Simulation summary

Crystal  Symmetry  Case  Method  Remark  Result
amorphous In-Ga oxide (In:Ga = 1:5)  -  O atom (bonded to 4 Ga; 3.44 Å from the defect) at interstitial H (charge -1; as a hydroxyl; nearest metals Ga at 2.4 Å, Ga at 2.5 Å, Ga at 2.5 Å, Ga at 2.7 Å and Ga at 2.8 Å)  HSE06 on r2SCAN geometries  such values missed their lab check; a learned potential made the glass; metals trap two of the electrons, and in HSE06 such forms are almost never as stable as charge +1  quadrupole coupling C_Q of ¹⁷O -2.92 MHz
VAl3  I4/mmm  cleavage on the (101) plane, D022 structure, with a stepped cut in a cell of 4.89 × 7.21 Å at 74°  RPBE on rescaled r2SCAN geometries  not checked against measurements; may be of another magnetic state  relaxed work of separation (both faces together, for the lowest structure found in r2SCAN) 3.32 J/m²
β-Si₃N₄  -  Ag_Si defect, charge +1, spin 2, about Cs symmetry, nucleus: N with 2 Si at 1.71 Å and 1 Ag at 2.05 Å, 3.08 Å from the atom with the most spin  PBEsol on HSE06 geometries  the ground state is unsure  isotropic ¹⁴N hyperfine coupling a 6.18 MHz; axial ¹⁴N hyperfine coupling b (A∥ = a + 2b) 3.95 MHz; quadrupole coupling eQVzz/h of ¹⁴N 2.01 MHz; net spin on the atom (in its Voronoi cell) 0.445 electrons
monoclinic ZrO₂  -  (C_O + Ga_Zr) complex, charge +2, spin 1/2, on the O site with 3 Zr at a mean 2.09 Å, about C1 symmetry, nucleus: C with 2 O at 1.34 Å, 1 Ga at 1.90 Å and 1 Zr at 2.68 Å, part of the defect and with the most spin  r2SCAN on HSE06 geometries  in a test radical the isotropic part was over 25% off the all-electron value  isotropic ¹³C hyperfine coupling a 93.1 MHz; axial ¹³C hyperfine coupling b (A∥ = a + 2b) 47.5 MHz